Computed values

With DD-PBE0 on HSE06 geometries, we obtain for the F_N–Vac_Ga complex in GaN (charge +2, spin 3/2, about Cs symmetry, nucleus: Ga with 4 N at 1.93 to 1.94 Å, 1.93 Å from the atom with the most spin, mean of 2 alike, the higher in isotropic coupling's size of 2 such) (remark: a state with opposed spins is lower; the ground state is unsure; the isotropic part lacks core polarization) an isotropic hf interaction constant a of ⁶⁹Ga of -35.1 MHz and a dipolar hyperfine coupling T(⁶⁹Ga) (A∥ = A_iso + 2T) of -0.47 MHz.